formula	symmetry	case	theory	remark	result
HgSr2Ge	#225	-	B1WC	-	calculated width of the largest electronic gap close to EF 0.358 eV; calculated E_LUMO − E_HOMO 0.358 eV
Cd6SSeTe4	#8	V_Cd (q = 0) (site 2 of 6), 24-atom cell, from the pure elements	PET-MAD-S 1.6+D3(BJ) (machine-learned potential)	-	formation energy 2.71 eV
YRh2Ga2	-	(100) film, about 8 Å thick (on the ordered crystal's own axes), with Ge for the outermost Ga	WC	-	work function Φ 4.14 eV
SnGe4Si	Cm	(010) surface, 6.1 Å film, hydrogen-capped	HSE12s	-	calculated minimum direct band gap 2.049 eV
AlInSb2	#160	Ge_Al (site 2 of 2), 1 in 8	PET-OMat-S+D3(BJ) (machine-learned potential)	-	ΔE_sub 0.71 eV
X2-scandium monosilicate	-	-	DFT-HSE06	-	calculated width of the largest electronic gap close to EF 6.395 eV; calculated E_LUMO − E_HOMO 6.395 eV
HfIn2MgO6	#146	Mg_In (q = 0) (site 1 of 2), 40-atom cell, from the pure elements	DFT-PBEsol	-	formation energy -0.22 eV
CoRh2Se6	-	thin (100)-oriented layer, about 9 Å thick (on the ordered crystal's own axes), with Te for the outermost Se	DFT-PBEsol	-	work function Φ 4.56 eV
CaMgPt2Al	-	(100) film, about 10 Å thick, with Zn for the outermost Al	DFT-HSE06	-	work function Φ 3.58 eV
Ag3Pd4Ni	#69	-	DFT-PBEsol	-	volume 14.8 A^3/atom
(010)-oriented Co2FeB surface	#62	16.3 Å film	HISS	-	N(E) within ~0.2 eV of EF 0.198 states/eV per atom; spin polarisation near the Fermi level 0.90 %
Zr2Ni2Li	P4/mbm	-	PBEsol+DMFT	-	largest long-lived d-shell local moment in the paramagnetic state 0.037 μ_B; largest equal-time local magnetic moment of any d shell 1.038 μ_B; m*/m_band 1.064
Zn4SrGe3	#123	V_Ge (q = 0) (5-fold site), 32-atom cell, from the pure elements	PET-MAD-S 1.6 (machine-learned potential)	-	formation energy 1.21 eV
Ge6SSeTe4	#6	V_Ge (q = 0) (next to 2 S, 2 Se and 2 Te), 24-atom cell, from the pure elements	BEEF-vdW	doubtful: it includes the strain energy of another functional's geometry	formation energy 0.33 eV
GaGeS3	#162	-	r²SCAN+D3(BJ)	-	volume 20.5 A^3/atom
Ni7SiAl8	Cmmm	middle pair	DFT-PBEsol	-	N(E) within ~0.4 eV of EF 0.336 states/eV per atom; defect–defect interaction energy (negative if attractive) 0.301 eV
SeS3	P1	-	r²SCAN+D3(BJ)	doubtful	directional harmonic mean hole mass ⟨1/mh*⟩⁻¹ 0.389 m_0
ZrHf2C3	#164	V_C (q = 0) (site 3 of 4), 36-atom cell, from the pure elements	DFT-PBEsol	-	formation energy 1.08 eV
FeW2Ta3	#123	V_W (q = 0), 24-atom cell, from the pure elements	vdW-DF-cx	doubtful: it includes the strain energy of another functional's geometry	formation energy 3.23 eV
CoNb4P	#124	As_P, 1 in 4	PET-MAD-S 1.6 (machine-learned potential)	-	ΔE_sub 0.89 eV
ZnRh3Ca2	#166	Ga_Zn, 1 in 4	DFT-HSE06	-	N(E) within ~0.4 eV of EF 0.409 states/eV per atom
AuHf	P4/nmm	neutral H interstitial, 32-atom cell, from the pure elements	DFT-PBEsol	-	formation energy -0.87 eV
(001)-oriented caesium ozonide surface	#14	7.7 Å film	DFT-PBEsol	-	mean nearest-neighbour distance 1.755 Å; distance between the top and bottom atomic planes of the slab 6.234 Å; shortest nearest-neighbor distance 1.316 Å
(0001)-oriented Sn4AuPt2 surface	#166	9.2 Å film	DFT-r2SCAN	-	calculated bandgap 0.00 eV